DFT results

Sr2YCu2AlO7 (Ima2, #46) | r²SCAN | calculated energy gap 0.47 eV
SrPt3O4 (Pm-3n, #223) | HSE06 | calculated energy gap 0.00 eV
AgAl5Se8 (P-42m) | HSE06 | calculated energy gap 2.25 eV
aluminium fluoride (Pm-3m, #221) | HSE06 | calculated energy gap 10.12 eV; vs measured: AlF3 (R-3c): band gap = 11.0 eV (approximate value)
Sc3AsSe2 (Immm, #71) | HSE06 | calculated energy gap 0.00 eV
Sc6Cu5Ge (Immm, #71) | r²SCAN | calculated energy gap 0.00 eV
MnGa4O8 (C2/m, #12) | HSE06 | calculated energy gap 3.27 eV
RbTl2ClF2 (P2_1/m, #11) | HSE06 | calculated energy gap 3.78 eV